DFT results

compound; symmetry; case; functional; result
Al2Hf2MnMo; Amm2; -; PET-OMat-S (machine-learned potential); formation energy per atom -0.34 eV per atom
HfS2; -; freestanding sheet, uniaxial strain εxx = -1%, x ∥ shortest lattice vector; PBE; IP 6.36 eV
In2Al2N3P; Pm; -; PBEsol; atomic volume 14.9 A^3/atom
ordered Ca0.5Sr0.5O2; I422; +3% uniaxial deformation along [001], cell otherwise fixed; HSE06@PBE; calculated direct band gap 4.895 eV